Calculated properties

Within r2SCAN meta-GGA, Mn4Pd5In [Pmmm] is found to have a plasma frequency of 2.48 eV, a rms Fermi velocity of 4.01 ×10⁵ m/s, a resistivity times mean free path of 39.0 ×10⁻¹⁶ Ω m², a lowest plasma frequency of 1.87 eV, a highest plasma frequency of 3.31 eV and a resistivity times mean free path along best axis of 27.5 ×10⁻¹⁶ Ω m².
Within r2SCAN meta-GGA, Sr3ZnAl3Ge2 [P-62m] is found to have a plasma frequency of 2.94 eV, a rms Fermi velocity of 4.63 ×10⁵ m/s, a resistivity times mean free path of 28.9 ×10⁻¹⁶ Ω m², a lowest plasma frequency of 2.82 eV, a highest plasma frequency of 3.16 eV and a resistivity times mean free path along best axis of 24.8 ×10⁻¹⁶ Ω m².
Within r2SCAN meta-GGA, V₁₀Si₆B [P3̄1m, trigonal] is found to have a plasma frequency of 2.67 eV, a rms Fermi velocity of 2.42 ×10⁵ m/s, a resistivity times mean free path of 17.6 ×10⁻¹⁶ Ω m², a lowest plasma frequency of 2.49 eV, a highest plasma frequency of 2.76 eV and a resistivity times mean free path along best axis of 16.8 ×10⁻¹⁶ Ω m².
Within r2SCAN meta-GGA, ScZr₂In [P4/mmm, tetragonal] is found to have a plasma frequency of 2.90 eV, a rms Fermi velocity of 2.88 ×10⁵ m/s, a resistivity times mean free path of 18.5 ×10⁻¹⁶ Ω m², a lowest plasma frequency of 2.67 eV, a highest plasma frequency of 3.01 eV and a resistivity times mean free path along best axis of 16.9 ×10⁻¹⁶ Ω m².
V₂CrCo [P4/mmm, tetragonal] was studied in r2SCAN meta-GGA, where its plasma frequency equals 4.67 eV, its rms Fermi velocity equals 3.62 ×10⁵ m/s, its resistivity times mean free path equals 9.43 ×10⁻¹⁶ Ω m², its lowest plasma frequency equals 4.50 eV, its highest plasma frequency equals 5.00 eV and its resistivity times mean free path along best axis equals 7.78 ×10⁻¹⁶ Ω m².
CaPd₄In₆ [P6̄m2, hexagonal] was studied in r2SCAN meta-GGA, where its plasma frequency equals 5.27 eV, its rms Fermi velocity equals 8.07 ×10⁵ m/s, its resistivity times mean free path equals 15.2 ×10⁻¹⁶ Ω m², its lowest plasma frequency equals 4.37 eV, its highest plasma frequency equals 6.72 eV and its resistivity times mean free path along best axis equals 10.2 ×10⁻¹⁶ Ω m².
MnGeO [Cm, monoclinic] was studied in r2SCAN meta-GGA, where its plasma frequency equals 4.34 eV, its rms Fermi velocity equals 6.61 ×10⁵ m/s, its resistivity times mean free path equals 19.3 ×10⁻¹⁶ Ω m², its lowest plasma frequency equals 0.89 eV, its highest plasma frequency equals 5.60 eV and its resistivity times mean free path along best axis equals 13.0 ×10⁻¹⁶ Ω m².
Within r²SCAN+rVV10, SrTa3Se6 [P63/mcm] is found to have a plasma frequency of 2.07 eV, a rms Fermi velocity of 3.30 ×10⁵ m/s, a resistivity times mean free path of 38.0 ×10⁻¹⁶ Ω m², a lowest plasma frequency of 1.30 eV, a highest plasma frequency of 2.37 eV and a resistivity times mean free path along best axis of 29.3 ×10⁻¹⁶ Ω m².
In₂Ga₄Al [Cmmm, orthorhombic] was studied in r2SCAN meta-GGA, where its plasma frequency equals 9.43 eV, its rms Fermi velocity equals 13.0 ×10⁵ m/s, its resistivity times mean free path equals 7.71 ×10⁻¹⁶ Ω m², its lowest plasma frequency equals 8.56 eV, its highest plasma frequency equals 10.16 eV and its resistivity times mean free path along best axis equals 6.87 ×10⁻¹⁶ Ω m².
YAg₆Sn₆ [Immm, orthorhombic] was studied in r2SCAN meta-GGA, where its plasma frequency equals 4.57 eV, its rms Fermi velocity equals 7.80 ×10⁵ m/s, its resistivity times mean free path equals 19.4 ×10⁻¹⁶ Ω m², its lowest plasma frequency equals 3.79 eV, its highest plasma frequency equals 5.12 eV and its resistivity times mean free path along best axis equals 15.6 ×10⁻¹⁶ Ω m².
Within r²SCAN+rVV10, Sn₄SbAsTe₂ [P2/m, monoclinic] is found to have a plasma frequency of 6.07 eV, a rms Fermi velocity of 8.39 ×10⁵ m/s, a resistivity times mean free path of 12.1 ×10⁻¹⁶ Ω m², a lowest plasma frequency of 5.66 eV, a highest plasma frequency of 6.34 eV and a resistivity times mean free path along best axis of 11.2 ×10⁻¹⁶ Ω m².
Au₇Ga₃ [P6₃mc, hexagonal] was studied in r2SCAN meta-GGA, where its plasma frequency equals 4.89 eV, its rms Fermi velocity equals 7.79 ×10⁵ m/s, its resistivity times mean free path equals 17.8 ×10⁻¹⁶ Ω m², its lowest plasma frequency equals 4.13 eV, its highest plasma frequency equals 5.22 eV and its resistivity times mean free path along best axis equals 15.6 ×10⁻¹⁶ Ω m².
BiRe₂O₆ [C2/c, monoclinic] was studied in r2SCAN meta-GGA, where its plasma frequency equals 2.41 eV, its rms Fermi velocity equals 3.35 ×10⁵ m/s, its resistivity times mean free path equals 30.2 ×10⁻¹⁶ Ω m², its lowest plasma frequency equals 0.76 eV, its highest plasma frequency equals 2.91 eV and its resistivity times mean free path along best axis equals 19.5 ×10⁻¹⁶ Ω m².
Within r2SCAN meta-GGA, Tm₂Pd₂In [P4/mbm, tetragonal] is found to have a plasma frequency of 3.71 eV, a rms Fermi velocity of 4.89 ×10⁵ m/s, a resistivity times mean free path of 19.5 ×10⁻¹⁶ Ω m², a lowest plasma frequency of 3.26 eV, a highest plasma frequency of 4.47 eV and a resistivity times mean free path along best axis of 14.9 ×10⁻¹⁶ Ω m².
Within r2SCAN meta-GGA, NdIrGe [Pnma, orthorhombic] is found to have a plasma frequency of 3.64 eV, a rms Fermi velocity of 4.28 ×10⁵ m/s, a resistivity times mean free path of 17.0 ×10⁻¹⁶ Ω m², a lowest plasma frequency of 3.13 eV, a highest plasma frequency of 4.10 eV and a resistivity times mean free path along best axis of 14.0 ×10⁻¹⁶ Ω m².
Within r2SCAN meta-GGA, Mg₃Sc₄S₈ [C2/m, monoclinic] is found to have a plasma frequency of 3.27 eV, a rms Fermi velocity of 5.28 ×10⁵ m/s, a resistivity times mean free path of 24.6 ×10⁻¹⁶ Ω m², a lowest plasma frequency of 2.99 eV, a highest plasma frequency of 3.50 eV and a resistivity times mean free path along best axis of 21.8 ×10⁻¹⁶ Ω m².
Ag₂GaSn [P2₁/m, monoclinic] was studied in r2SCAN meta-GGA, where its plasma frequency equals 6.47 eV, its rms Fermi velocity equals 10.3 ×10⁵ m/s, its resistivity times mean free path equals 12.7 ×10⁻¹⁶ Ω m², its lowest plasma frequency equals 5.76 eV, its highest plasma frequency equals 6.92 eV and its resistivity times mean free path along best axis equals 10.9 ×10⁻¹⁶ Ω m².
Within r2SCAN meta-GGA, ZrMnFeP2 [I-4m2] is found to have a plasma frequency of 3.79 eV, a rms Fermi velocity of 3.60 ×10⁵ m/s, a resistivity times mean free path of 13.5 ×10⁻¹⁶ Ω m², a lowest plasma frequency of 3.37 eV, a highest plasma frequency of 4.51 eV and a resistivity times mean free path along best axis of 10.8 ×10⁻¹⁶ Ω m².
Within r2SCAN meta-GGA, CuNiTe₄ [C2/m, monoclinic] is found to have a plasma frequency of 4.73 eV, a rms Fermi velocity of 6.85 ×10⁵ m/s, a resistivity times mean free path of 15.9 ×10⁻¹⁶ Ω m², a lowest plasma frequency of 3.69 eV, a highest plasma frequency of 5.31 eV and a resistivity times mean free path along best axis of 12.8 ×10⁻¹⁶ Ω m².
Sr₂Zn₃Si [Fmmm, orthorhombic] was studied in r2SCAN meta-GGA, where its plasma frequency equals 3.07 eV, its rms Fermi velocity equals 4.89 ×10⁵ m/s, its resistivity times mean free path equals 28.3 ×10⁻¹⁶ Ω m², its lowest plasma frequency equals 1.66 eV, its highest plasma frequency equals 3.58 eV and its resistivity times mean free path along best axis equals 20.9 ×10⁻¹⁶ Ω m².
Within r2SCAN meta-GGA, Zr₃Co₈Pt [R3m, rhombohedral] is found to have a plasma frequency of 2.25 eV, a rms Fermi velocity of 1.95 ×10⁵ m/s, a resistivity times mean free path of 23.6 ×10⁻¹⁶ Ω m², a lowest plasma frequency of 1.87 eV, a highest plasma frequency of 2.42 eV and a resistivity times mean free path along best axis of 22.5 ×10⁻¹⁶ Ω m².
BaNb₄O₅F [P4/mmm, tetragonal] was studied in r2SCAN meta-GGA, where its plasma frequency equals 3.02 eV, its rms Fermi velocity equals 5.11 ×10⁵ m/s, its resistivity times mean free path equals 28.0 ×10⁻¹⁶ Ω m², its lowest plasma frequency equals 0.41 eV, its highest plasma frequency equals 3.69 eV and its resistivity times mean free path along best axis equals 18.8 ×10⁻¹⁶ Ω m².
MnCo₃C [Pm3̄m, cubic] was studied in r2SCAN meta-GGA, where its plasma frequency equals 3.58 eV, its rms Fermi velocity equals 3.44 ×10⁵ m/s, its resistivity times mean free path equals 14.0 ×10⁻¹⁶ Ω m² and its spin polarisation of current equals 74 %.
Within r2SCAN meta-GGA, MgAg₆Sn [P4/mmm, tetragonal] is found to have a plasma frequency of 7.19 eV, a rms Fermi velocity of 11.1 ×10⁵ m/s, a resistivity times mean free path of 11.0 ×10⁻¹⁶ Ω m², a lowest plasma frequency of 7.04 eV, a highest plasma frequency of 7.47 eV and a resistivity times mean free path along best axis of 10.3 ×10⁻¹⁶ Ω m².